Within r2SCAN+U, GeVBr2Cl2 in I212121 is found to have a volume of 27.9 Å³/atom. Ce₃Co₅Ni in Imma, #74 was studied in DFT-PBE, where its volume equals 14.8 Å³/atom. Within DFT-PBE, CdErNi₄ in F4̄3m, #216 is found to have a volume of 14.3 Å³/atom. chalcopyrite CuTe₂Tl was studied in r2SCAN+rVV10, where its volume equals 30.9 Å³/atom.